First-principles data

At the r2SCAN+rVV10 level, an isolated W adatom on Ta(110) under 1.5% biaxial tensile strain shows a nearest Ta neighbor distance at the minimum-energy binding site of 2.49 angstrom, an elevation above the unadsorbed surface's outermost atom at the energetically lowest site of 1.64 angstrom, a net Bader charge at the lowest-energy adsorption site of -0.70 e and an abs(μ_spin) on the adatom (Hirshfeld, lowest site) of 0.00 μ_B.